First-principles data

r²SCAN+rVV10 predicts that the ligand transfer F* + Hacac → acac* + HF, which hands acac to the added Ga atom (originally bonded to 6 F) on GaF<sub>3</sub>(01-12) with one added GaF<sub>3</sub> unit (2.01 nm² cell) (remark: not checked against measurements) has an adsorption energy before reaction (negative if bound) of -2.25 eV, a reaction energy before product desorption, relative to the separated reactants of -0.94 eV and an overall reaction energy for the lowest-energy surface structure found, separated reactants to separated products of -0.90 eV.
r²SCAN+rVV10 gives the reaction N-H* + SiHCl3 → N-SiHCl2* + HCl (first ligand exchange) on β-Si<sub>3</sub>N<sub>4</sub>(0001) terminated with 6.0 NH<sub>2</sub> and 6.0 NH groups per nm² (1.50 nm² cell) (remark: not checked against measurements) an adsorption energy before reaction (negative if bound) of -0.63 eV.
r²SCAN+rVV10 gives the ligand transfer O* + COF2 → O-COF* + F*, which hands F to a top Al atom (originally bonded to 3 O) on clean amorphous Al<sub>2</sub>O<sub>3</sub> surface (1.11 nm² cell) (remark: not checked against measurements; one patch of a glass that a learned potential made) an adsorption energy before reaction (negative if bound) of -1.44 eV and an energy of the product relative to the separated reactants of -2.27 eV.
HSE06-D3(BJ)//r²SCAN+rVV10 gives the reaction O-SiCl3* + OH → O-SiCl2(OH)* + Cl (ligand's substitution by a radical; following O-H* + SiCl4 → O-SiCl3* + HCl; the grafted Si is bonded to one O of the surface) on α-cristobalite SiO<sub>2</sub>(101) at a hydroxyl coverage of 4.9 nm⁻² (one OH per silanol Si) (1.63 nm² cell) (remark: not checked against measurements) a reactant adsorption energy (negative if bound) of -0.07 eV, a ΔE<sub>rxn</sub> (separated reactants → separated products) of -0.86 eV, a net energy change from isolated reactants to isolated products at the most favorable site examined of -1.11 eV, a ΔE (separated reactants → adsorbed products, before desorption) of -1.17 eV and a gaseous product desorption energy of 0.31 eV.
r²SCAN+rVV10 predicts that the ligand transfer F* + SOCl2 → Cl* + SOFCl, which hands Cl to a top Al atom (originally bonded to 6 F) on 6-fold site of α-AlF<sub>3</sub>(01-12) (1.92 nm² cell) (remark: not checked against measurements) has an adsorption energy before reaction (negative if bound) of -1.52 eV, a ΔE<sub>rxn</sub> (separated reactants → separated products) of 0.30 eV, a reaction energy before product desorption, relative to the separated reactants of -0.83 eV and an E<sub>des</sub> of the gaseous product of 1.13 eV.
rev-vdW-DF2//r²SCAN+rVV10 gives the reaction Si-H* + MgCp2 → Si-C5H5* + MgH(C5H5) (ligand's swap with surface hydrogen) on Si(100)-(2×1), with one H on each dimer atom (1.18 nm² cell) (remark: not checked against measurements) a reactant adsorption energy (negative if bound) of -0.51 eV, a ΔE<sub>rxn</sub> (separated reactants → separated products) of 0.98 eV, a ΔE (separated reactants → adsorbed products, before desorption) of 0.74 eV and a gaseous product desorption energy of 0.25 eV.
RPBE//r²SCAN+rVV10 gives the reaction InCH3(g) + NH2* → NH(InH(CH3))* (insertion in a surface bond) at a surface In atom on H-precovered InN(0001), reaction site excepted (H on three top atoms in four, a neighbouring In bears H, 1.30 nm² cell) (remark: not checked against measurements; the surface rearranged as it relaxed) an adsorption energy before reaction (negative if bound) of -1.69 eV and an E(product) − E(separated reactants) of -0.14 eV.
RPBE//r²SCAN+rVV10 predicts that the reaction SiMe3(NMe2) → SiMe3* + NMe2* (dissociative adsorption) on uncovered Ni(111) surface (0.83 nm² cell) (remark: not checked against measurements) has an adsorption energy before reaction (negative if bound) of 0.67 eV and an E(product, best site found) − E(separated reactants) of 0.79 eV.
rev-vdW-DF2//r²SCAN+rVV10 predicts that the ligand transfer F* + AlCl(CH3)2 → CH3* + AlFCl(CH3), which hands CH3 to a top In atom (originally bonded to 3 O and 3 F) on fluorinated bixbyite In2O3(111), with 3.4 F per nm² (1.78 nm² cell) (remark: not checked against measurements; the reagent may bind far more strongly at the surface's O) has an adsorption energy before reaction (negative if bound) of -1.96 eV.
rev-vdW-DF2//r²SCAN+rVV10 predicts that the reaction SiH2Cl2(g) → SiH2Cl* + Cl* (dissociative adsorption) at the two atoms of one dimer (bare Si and bare Si) on otherwise H-covered 3C-SiC(001)-2×1 (1.52 nm² cell) (remark: not checked against measurements) has an adsorption energy before reaction (negative if bound) of -0.48 eV and an E(product) − E(separated reactants) of -2.69 eV.
ωB97M-V//r²SCAN+rVV10 gives the reaction AsH2C(CH3)3(g) + Cl* → AsHC(CH3)3* + HCl(g) (exchange with a surface group; the molecule's H atom bonds to the surface group's Cl atom, and the rest of the molecule stays on the surface) at a surface In atom on otherwise unpassivated InP(110) surface (a neighbouring P bears H, 1.47 nm² cell) (remark: not checked against measurements) an adsorption energy before reaction (negative if bound) of -1.10 eV and a ΔE<sub>rxn</sub> from the separated reactants to the separated products of 0.71 eV.
HSE06-D3(BJ)//r²SCAN+rVV10 predicts that the reaction B2H6(g) → BH3* + BH3(g) (dissociative adsorption) at the two atoms of one dimer (bare Si and bare Si) on H-terminated Si<sub>0.25</sub>Ge<sub>0.75</sub>(001)-(2×1) apart from the reaction site, pseudomorphically strained to Si (−3.0%) (2.36 nm² cell) (remark: not checked against measurements; one random arrangement of the alloy) has an adsorption energy before reaction (negative if bound) of -0.39 eV and a ΔE<sub>rxn</sub> from the separated reactants to the separated products of -0.01 eV.
RPBE//r²SCAN+rVV10 predicts that the etch step (*Ge)GeH3 + HF(g) → *GeH + GeH3F(g) (HF breaking the last Ge-Ge back bond) on Ge(111), with one H on each top Ge atom (1.25 nm² cell) (remark: not checked against measurements) has a reactant adsorption energy (negative if bound) of 0.00 eV, a ΔE (separated reactants → separated products) of -0.08 eV, an energy of the adsorbed products relative to the separated reactants of 0.06 eV and a desorption energy of the gas-phase product of -0.14 eV.
rev-vdW-DF2//r²SCAN+rVV10 gives the etch step *TiBr + HBr(g) → *TiBr-Br + H (on 1 O) (HBr splitting its H-Br bond; once the site has reacted with 1 HBr) on bare tetragonal SrTiO3(001), TiO2-ended (1.21 nm² cell) (remark: not checked against measurements) an adsorption energy before reaction (negative if bound) of -0.47 eV.
r²SCAN+rVV10 predicts that the reaction O-AlMe(OiPr)* + H2O → O-Al(OH)(OiPr)* + CH4 (co-reactant's ligand exchange; following O-H* + AlMe2(OiPr) → O-AlMe(OiPr)* + CH4; the grafted Al is bonded to two O and one OH of the surface) on hydroxylated m-ZrO<sub>2</sub>(001) surface with 7.5 nm⁻² of bridging OH (1.07 nm² cell) (remark: not checked against measurements) has a reactant adsorption energy (negative if bound) of -1.04 eV, a ΔE<sub>rxn</sub> (separated reactants → separated products) of -1.10 eV, a net energy change from isolated reactants to isolated products at the most favorable site examined of -1.63 eV, a ΔE (separated reactants → adsorbed products, before desorption) of -1.26 eV and a gaseous product desorption energy of 0.16 eV.
HSE06-D3(BJ)//r²SCAN+rVV10 gives the ligand transfer O* + SO2Cl2 → O-SO2Cl* + Cl*, which hands Cl to a top Sc atom (originally bonded to 5 O) on clean (111) surface of bixbyite Sc<sub>2</sub>O<sub>3</sub> (1.67 nm² cell) (remark: not checked against measurements) an adsorption energy before reaction (negative if bound) of -1.04 eV.